First-principles data

| Formula | Symmetry | Theory | Mixing energy relative to Ga₃AlP₄ and Ga₃AlN₄ in the Pm structure [meV per atom] |
|---|---|---|---|
| Ga3AlPN3 | Pm | HSE06 | 201.5 |